{"formula": "Al8HfSc3", "sg": "Cm", "xc": "DFT-HSE06", "density of states within about 0.4 eV of the Fermi level [states/eV per atom]": 0.356}